{"formula": "beta-N4Si3", "sg": "P63/m, no. 176", "case": "Mn(Si) defect, charge +1, spin 1, about Cs symmetry", "xc": "r2SCAN on HSE06 geometries", "net spin magnetization summed over all Mn sites [electrons]": 1.82, "net spin magnetization summed over all N sites [electrons]": 0.11, "net spin magnetization summed over all Si sites [electrons]": 0.07}
{"formula": "Si", "case": "Mn(Si) defect, charge -1, spin 2, about Cs symmetry", "xc": "DFT-HSE06", "remark": "may be spin-contaminated", "net spin magnetization summed over all Mn sites [electrons]": 4.35, "net spin magnetization summed over all Si sites [electrons]": -0.34}